According to r2SCAN on HSE06 geometries, Fᵢ in alpha-GaN (charge 0, spin 1/2, about Cs symmetry, nucleus: Ga with 4 N at 1.93 to 1.95 Å, 4.1 Å from the atom with the most spin, mean of 2 alike) (remark: this charge is never the stable one; the isotropic part lacks core polarization; in a test radical the isotropic part was over 25% off the all-electron value) has an A_iso(⁶⁹Ga) of -4.15 MHz and a Ga-69 dipolar hyperfine constant A_dip (A∥ = A_iso + 2A_dip) of 1.93 MHz.